First-principles data

V_O with 2 added F near the a-SiO$_{2}$/a-InGaZnO$_{4}$ interface, a-InGaZnO$_{4}$ side of interface 2, d = 3.1 Å
functional: DFT-HSE06
remark: one site in one model; a lower structure may be missing; not checked against measurements
binding energy (positive if bound) relative to 2 separate atoms of interstitial F 5.1 Å into the amorphous InGaZnO4 (Fermi level at the VBM of amorphous InGaZnO4): 3.07 eV
binding energy (positive if bound) relative to 2 separate atoms of interstitial F 5.1 Å into the amorphous InGaZnO4 (Fermi level at mid-gap of amorphous InGaZnO4): 3.07 eV